DFT-r2SCAN predicts that the Ni₈In(110) surface (I4/mmm) (d_slab = 10.7 Å) has a density of electronic states g(E) within roughly 0.2 eV on either side of the Fermi level of 1.227 states/eV per atom, a spin polarisation near the Fermi level of -67.25 % and a maximum site-projected spin moment of 0.681 μB. DFT-r2SCAN gives the (101) surface of B11 TiAg (P4/nmm) (10.8 Å film) (remark: doubtful) a density of electronic states g(E) within roughly 0.2 eV on either side of the Fermi level of 0.738 states/eV per atom. DFT-r2SCAN gives RuRh₅Al₆ (Immm) an a of 4.207 Å, a lattice parameter b of 5.955 Å and a unit cell dimension c of 12.62 Å. r²SCAN+SOC gives the Ag₈Zn₂Ga(110) surface (C2/m) (d_slab = 7.8 Å) (remark: doubtful: it includes the strain energy of another functional's geometry) a surface energy per unit area of 1.1 J/m^2. DFT-PBEsol predicts that the PtPd₂Ge₄(11-20) surface (R-3m) (d_slab = 9.8 Å) has a surface energy per unit area of 1.1 J/m^2. PET-OMAD-S (machine-learned potential) gives neutral V(Sb) (site 2 of 3) in ordered InP₀.₂₅Sb₀.₇₅ (R3m) (32-atom supercell, referenced to the pure elements) a formation enthalpy of 2.0 eV. DFT-r2SCAN predicts that S(O) (site 3 of 3) in Lu₂Si₂O₇ (C2/m) (1-in-28 replacement) (remark: doubtful: the cell isn't fully relaxed) has a substitutional energy of 4.2 eV. DFT-HSE06 predicts that Rb3RhCl6 (P-3m1) has an average volume per atom of 36 Å^3/atom. optB88-vdW gives In substituting for Ga (site 4 of 4) in Ga4Al3N7 (Cm) (1 in 8) (remark: doubtful: it includes the strain energy of another functional's geometry) a substitutional energy of 1.6 eV. r²SCAN+rVV10 gives Ti₂CrZn (P4/mmm) a heat of formation of -0.1 eV atom⁻¹. DFT-PBEsol gives WRu₂Ga (P4/mmm) an elastic-constant Debye temperature TD of 403.1 K. LAK gives neutral V(Mg) in ordered Ba₀.₅Sr₀.₅Mg₂ (F-43m) (24-atom host supercell) a density of electronic states g(E) within roughly 0.4 eV on either side of the Fermi level of 0.772 states/eV per atom. HISS predicts that the (110) surface of B4CO4 (I-4) (8.1 Å film) has an EA of 2.0 eV. DFT-r2SCAN predicts that a neutral Mg-on-Zr antisite (12-fold site) in MgZr6Bi2 (P31m) (27-atom cell, from the pure elements) has a formation enthalpy of 0.4 eV. HSE12 gives a (100) film of MgSnN2 (about 9 Å thick ({10-10} on the underlying hexagonal axes)) an ionization potential of 5.5 eV. DFT-HSE06 gives the IrCo₅(10-10) surface (P-62m) (d_slab = 7.5 Å) a density of electronic states g(E) within roughly 0.2 eV on either side of the Fermi level of 0.274 states/eV per atom, a spin polarisation near the Fermi level of -22.82 % and a maximum site-projected spin moment of 2.180 μB. DFT-r2SCAN predicts that Zr(Hf) in Hf₂VRh₅ (Pbam) (1-in-8 replacement) has a density of electronic states g(E) within roughly 0.4 eV on either side of the Fermi level of 0.655 states/eV per atom. DFT-r2SCAN gives neutral V(Al) (next to 2 As and 2 P) in Ga₃AlP₃As (Pmm2) (32-atom host supercell) a mean outward relaxation of the nearest neighbours around the defect of -0.040 Å and a largest host-atom relaxation distance of 0.114 Å. MACE-MPA-0 (machine-learned potential) gives N(O) in cubic perovskite BaNbO₃ (Pm-3m) (1-in-24 replacement) a substitutional energy of 2.7 eV. HSE06+D3(BJ) gives Br(Te) (site 2 of 2) in WMoSe₂Te₂ (P-3m1) (1-in-16 replacement) (remark: doubtful: it includes the strain energy of another functional's geometry) a substitutional energy of 0.3 eV. DFT-HSE06 predicts that Ti₂PtCuAl₂ (P-6m2) has a density of electronic states g(E) within roughly 0.2 eV on either side of the Fermi level of 0.568 states/eV per atom. DFT (LDA) predicts that the Ti₄AuIn₃(110) surface (P4/mmm) (d_slab = 4.2 Å) has an E_vac − EF of 4.1 eV. DFT-PBEsol gives FeRu2B3 (R32) a density of electronic states g(E) within roughly 0.4 eV on either side of the Fermi level of 0.381 states/eV per atom and an energy relative to the composition-weighted average of RuB and FeB in their P-6m2 forms of 37.29 meV/atom. DFT-HSE06 predicts that Cl(S) (next to 4 Zn) in HgZn₂S₂Se (R3m) (1-in-8 replacement) has a computed maximum gap around the Fermi energy of 0.722 eV and a computed E_gap (HOMO-LUMO) of 0.000 eV. DFT-r2SCAN gives Ba substituting for Ca in CaTiNbIr2 (I-4m2) (1 in 5) a density of electronic states g(E) within roughly 0.4 eV on either side of the Fermi level of 0.632 states/eV per atom. DFT-r2SCAN gives Zr₂In (P6₃/mmc) an a of 5.061 Å and a unit cell dimension c of 6.050 Å. PET-OMat-S (machine-learned potential) gives neutral Mn(P) (site 1 of 3) in La₂MnIr₃P₄ (P-4m2) (30-atom supercell, referenced to the pure elements) a formation enthalpy of 1.8 eV. PBEsol+D3(BJ) gives AsNF2 (Cmc21) a bulk modulus B of 28 GPa. vdW-DF gives the (110) surface of MnFe3PtPd (Pmm2) (4.3 Å film) a net magnetic moment μ of 2.3 μB per atom. DFT-r2SCAN gives the (11-20) surface of FePd3 (R-3m) (4.1 Å film) a surface energy per unit area of 1.8 J/m^2. optB86b-vdW gives B(N) in BaCo₂N₂ (I4/mcm) (1-in-12 replacement) a density of electronic states g(E) within roughly 0.4 eV on either side of the Fermi level of 0.388 states/eV per atom. DFT-HSE06 gives Y(Zr) in ZrRu₃C (Pm-3m) (1-in-8 replacement) a density of electronic states g(E) within roughly 0.4 eV on either side of the Fermi level of 0.219 states/eV per atom.